Calculated properties

| compound | space group | case | functional | remark | result |
|---|---|---|---|---|---|
| ordered Ta0.25Nb0.75N | Amm2 | neutral tantalum antisite on the niobium site (Ta_Nb) (site 2 of 3), 24-atom cell, from the pure elements | TM | doubtful: it includes the strain energy of another functional's geometry | defect formation energy 0.0 eV |
| Pb4CdSTe4 | R-3m | (11-20) surface, 8.8 Å film | DFT-LDA | doubtful: it includes the strain energy of another functional's geometry | surface energy 0.4 J/m² |
| NbW4CN4 | P3m1 | - | DFT-LDA | doubtful: it includes the strain energy of another functional's geometry | energy of formation -0.6 eV per atom |
| Pt5Zn2Al | Pbam | - | GGA-PBEsol | - | density of states within about 0.4 eV of the Fermi level 0.380 states/eV per atom; shear modulus (Hill average) 68.79 GPa; Young's modulus (Hill average) 187.0 GPa; Poisson's ratio (Hill average) 0.359; longitudinal speed of sound in a polycrystal 4.368 km/s; transverse speed of sound in a polycrystal 2.046 km/s |
| (001) Pd6CuAl2 surface | Fmmm | 6.1 Å film | HSE03 | doubtful: it includes the strain energy of another functional's geometry | surface energy 1.6 J/m² |
| CaNi2Cu4 | I4/mmm | - | PET-OMat-S (machine-learned potential) | - | volume 14 Å³ per atom |
| LiNbO2 | R3m | Mo substituting for Nb, 1 in 13 | GGA-PBEsol | - | calculated widest gap near the Fermi level 1.506 eV; calculated gap between filled and empty levels 0.000 eV |
| ordered ZrS0.5Se1.5 | - | chlorine at the selenium position (Cl_Se) (site 3 of 3) in a sheet, 1 in 18 | SOGGA | doubtful | work function 5.0 eV |
| In5Ga2Sn4 | C2/m | - | WC | - | density of states within about 0.4 eV of the Fermi level 0.456 states/eV per atom |
| SrRuOsO6 | P312 | - | GGA-PBEsol | doubtful | shear modulus (Hill average) 38.66 GPa; Young's modulus (Hill average) 102.8 GPa; elastic constant C11 214.7 GPa; elastic constant C12 130.8 GPa; elastic constant C13 63.44 GPa; elastic constant C33 90.59 GPa |
| CdHg2SeTe2 | Imm2 | - | HISS+SOC | - | calculated smallest direct gap 0.280 eV |
| Ti5Se4 | I4/m | platinum at the titanium position (Pt_Ti) (12-fold site), 1 in 15 | MACE-MPA-0 (machine-learned potential) | - | substitution energy 0.2 eV |
| Ti3CN2 | P21/m | chlorine at the carbon position (Cl_C), 1 in 4 | SG4 | doubtful: it includes the strain energy of another functional's geometry | substitution energy 2.0 eV |
| KNiRhCl6 | P312 | - | GGA-PBEsol | - | lattice constant a 6.069 Å; lattice constant c 7.016 Å |
| TiNi4Cu | F-43m | molybdenum at the titanium position (Mo_Ti), 1 in 4 | HSE | - | density of states within about 0.4 eV of the Fermi level 0.490 states/eV per atom |
| YFe6Si6 | P6/mmm | - | r²SCAN | - | net moment 0.9 μB per atom |
| CdZn2Se3 | - | neutral Zn-on-Cd antisite in a sheet, 36-atom cell | DFT-LDA | - | electron affinity 4.2 eV |
| L12 VPd3 | - | lutetium at the palladium position (Lu_Pd), 1 in 24 | HSE | - | density of states within about 0.4 eV of the Fermi level 0.303 states/eV per atom; spin polarisation near the Fermi level 31.42 %; net spin moment of the cell 16.16 μB; largest spin moment on one atom 2.046 μB |
| BaVS2O8 | R-3 | tungsten at the vanadium position (W_V), 1 in 4 | HSE | - | calculated gap between filled and empty levels 1.758 eV; net spin moment of the cell 11 μB; largest spin moment on one atom 2.703 μB |
| (10-10) Ti2TaZn6 surface | P6/mmm | 6.3 Å film | r²SCAN+SOC | - | work function 4.8 eV |
| (010) Au4Al surface | Cmmm | 9.7 Å film | r²SCAN+SOC | - | surface energy 1.0 J/m² |
| CoTiRhSe4 | Cm | (010) surface, 5.2 Å film | HSE | - | electron affinity 4.7 eV |
| Pb5Sn2S7 | P-1 | - | PET-OMat-S (machine-learned potential) | - | volume 26 Å³ per atom |
| YSO | Cmce | (110) surface, 5.1 Å film | SCAN+rVV10 | doubtful: it includes the strain energy of another functional's geometry | surface energy 1.3 J/m² |
| GaAl3P3Bi | R3m | - | PET-OMAD-S (machine-learned potential) | - | bulk modulus 67 GPa |
| VCr3 | Cmcm | (001) surface, 8.1 Å film | optPBE-vdW | - | density of states within about 0.2 eV of the Fermi level 0.985 states/eV per atom |
| (110) SnPtO4 surface | I41md | 4.6 Å film | HISS+SOC | - | electron affinity 5.6 eV |
| Sc8Co3Au3Cu2 | I4/mmm | - | r²SCAN | doubtful: it includes the strain energy of another functional's geometry | energy of formation -0.4 eV per atom |
| SrIr2Zn | R-3m | neutral native strontium interstitial (Sr_i), 32-atom cell, from the pure elements | HSE | doubtful: it includes the strain energy of another functional's geometry | defect formation energy 0.6 eV |
| RhGaSe3 | - | two-dimensional structure | HSE | - | ionization potential 6.1 eV |
| cubic Cs2SnBr6 | - | - | PBE0@PBE | - | calculated band gap 3.1 eV |
| VWCr2 | Fm-3m | neutral Cr vacancy, 32-atom cell, from the pure elements | PET-OMat-S (machine-learned potential) | - | defect formation energy 2.9 eV |